First-principles data

- Ga$_{2}$AgLiS$_{4}$ [I$\bar{4}$]: r2SCAN theoretical VBM–CBM gap 2.5 eV
- ordered Cd$_{2}$Sn$_{0.5}$Ge$_{0.5}$O$_{4}$ [C2/m], +0.5% biaxial strain in the (010) plane: HSE12 theoretical VBM–CBM gap 2.3 eV
- Al$_{2}$InP$_{2}$Sb [Cm], +2.4% uniaxial strain along [100], other dimensions held: LAK theoretical VBM–CBM gap 1.6 eV
- anatase TiO2 [I41/amd], +4.5% shear strain between [001] and [100]: LDA theoretical VBM–CBM gap 2.0 eV; vs measured: unstrained TiO2 (anatase, I41/amd): band gap = 3.2 eV
- In$_{2}$Zn$_{2}$MgSe$_{6}$ [P1], +1% biaxial strain in the (100) plane: PBEsol theoretical VBM–CBM gap 0.9 eV
- Ga$_{3}$In$_{3}$As$_{2}$P$_{4}$ [Pmm2]: HSE06 theoretical VBM–CBM gap 1.4 eV
- SnCaBeSiP$_{4}$ [I$\bar{4}$]: HSE06 theoretical VBM–CBM gap 1.8 eV
- Al$_{4}$Ga$_{2}$P$_{3}$As$_{3}$ [P$\bar{4}$m2]: HSE06 theoretical VBM–CBM gap 1.9 eV
- SnCuTi$_{2}$ [P4/mmm]: r2SCAN+SOC theoretical VBM–CBM gap 0.0 eV
- WLuSr$_{2}$O$_{6}$ [C2/m]: HISS theoretical VBM–CBM gap 0.0 eV
- VMo4 [R-3m]: WC theoretical VBM–CBM gap 0.0 eV
- Ni$_{2}$YLa [Pm]: HSEsol theoretical VBM–CBM gap 0.0 eV
- ZrSi$_{2}$CGe$_{2}$ [Imm2], +3% biaxial strain in the (100) plane: HSE06 theoretical VBM–CBM gap 0.0 eV
- Al$_{4}$RhNiPt$_{2}$Ir$_{4}$ [I4mm]: HSE06 theoretical VBM–CBM gap 0.0 eV
- SiSeS [P2$_{1}$]: r2SCAN+D3(BJ) theoretical VBM–CBM gap 3.0 eV
- NbPt2Ge3 [Pm]: LDA theoretical VBM–CBM gap 0.0 eV